{"compound": "Ta9IrSb2", "space_group": "P-3", "method": "phonons alone in PBEsol, at 300 K", "electronic mean free path ℓ at room temperature [nm]": 1.1}